{"compound": "Ga₃ZnAu₄Ba₂", "space_group": "C222", "system": "Al_Ga center (4-fold site), 1 out of 9", "method": "optPBE-vdW", "remark": "doubtful: it includes the strain energy of another functional's geometry", "substitution energy [eV]": -0.09}